Simulation summary

Crystal; System; Functional; ¹³C Fermi contact term a [MHz]; b(¹³C) (where A∥ = a + 2b) [MHz]; Spin-up minus spin-down electron count in the atom's Voronoi cell [electrons]
diamond (C); substitutional O complexed with substitutional Mg (OC–MgC), charge +2, spin 1, about C3v symmetry, nucleus: C with 4 C at 1.48 to 1.55 Å, 1.48 Å from the atom with the most spin, mean of 3 alike; DD-PBE0 on HSE06 geometries; -6.96; 1.10; 0.005